Calculated properties

* HfRuIrAl (F-43m): DFT-PBEsol min. optical phonon freq. at Γ (imag. as negative) 173.8 cm⁻¹
* In2Al2PSb3 (P3m1): DFT-HSE06 min. optical phonon freq. at Γ (imag. as negative) 34.78 cm⁻¹
* rhombohedral Hg3Zn2Se5 (R3m): SevenNet-0 (machine-learned potential) min. optical phonon freq. at Γ (imag. as negative) 16.58 cm⁻¹
* tetragonal TaCuRhZn (I-4m2): DFT-PBEsol min. optical phonon freq. at Γ (imag. as negative) 135.5 cm⁻¹
* tetragonal LaMnCoP2 (I-4m2), keeping the SrMnCoP2 lattice: DFT-PBEsol min. optical phonon freq. at Γ (imag. as negative) 114.4 cm⁻¹
* monoclinic In3GaAlP5 (Cm), under an applied pressure of 6 GPa: DFT-PBEsol min. optical phonon freq. at Γ (imag. as negative) 53.69 cm⁻¹, ε_∞ (isotropic average) 9.982, directionally averaged long-wavelength refractive index 3.159
* Bi2Te3-type indium sesquitelluride (R-3m): optB88-vdW min. optical phonon freq. at Γ (imag. as negative) -29.53 cm⁻¹
* cubic Zr3InB (Pm-3m): DFT (LDA) min. optical phonon freq. at Γ (imag. as negative) 123.3 cm⁻¹
* rhombohedral InAl4P4As (R3m), uniaxially strained by -2% along [1-100]: DFT-PBEsol min. optical phonon freq. at Γ (imag. as negative) 46.67 cm⁻¹, ε_∞ (isotropic average) 8.970, directionally averaged long-wavelength refractive index 2.995
* 1T-titanium disulphide (P-3m1), under uniaxial strain of +2% in the [11-20] direction, other dimensions fixed: HSE06+D3(BJ) min. optical phonon freq. at Γ (imag. as negative) 146.5 cm⁻¹
* tetragonal perovskite potassium metaniobate, uniaxially strained by -2% along [001]: DFT-r2SCAN min. optical phonon freq. at Γ (imag. as negative) -167.7 cm⁻¹, ε_∞ (isotropic average) 5.294, directionally averaged long-wavelength refractive index 2.301, extraordinary minus ordinary refractive index -0.161; vs observed: unstrained KNbO3 (Amm2): electronic permittivity 4.69, refractive index 2.3, size of the birefringence 0.1478 (single crystal)
* tetragonal AgIn3P2Se2 (P-4m2): MACE-MPA-0 (machine-learned potential) min. optical phonon freq. at Γ (imag. as negative) 29.73 cm⁻¹
* hexagonal Sc2AsTe (P63/mmc), -3% biaxial strain in (0001), no Poisson relaxation: DFT-r2SCAN min. optical phonon freq. at Γ (imag. as negative) 87.80 cm⁻¹
* hexagonal TaSiC2 (P63mc): DFT-PBEsol min. optical phonon freq. at Γ (imag. as negative) 54.52 cm⁻¹, basal-plane ρ_e-ph at 300 K 43.67 micro-ohm cm, phonon-limited electrical resistivity ρ_c at 300 K 19.32 micro-ohm cm, λ_ep 0.545, mean free path of electrons at 300 K 4.825 nm
* trigonal K4SeSO6 (P3m1), -2% (0001) biaxial strain: DFT-PBEsol min. optical phonon freq. at Γ (imag. as negative) -72.42 cm⁻¹, ε_∞ (isotropic average) 2.620, directionally averaged long-wavelength refractive index 1.619, extraordinary minus ordinary refractive index -0.044
* tetragonal MgAg2GeSe4 (I-4), under uniaxial strain of +1.6% in the [100] direction, other dimensions fixed: DFT-r2SCAN min. optical phonon freq. at Γ (imag. as negative) 23.44 cm⁻¹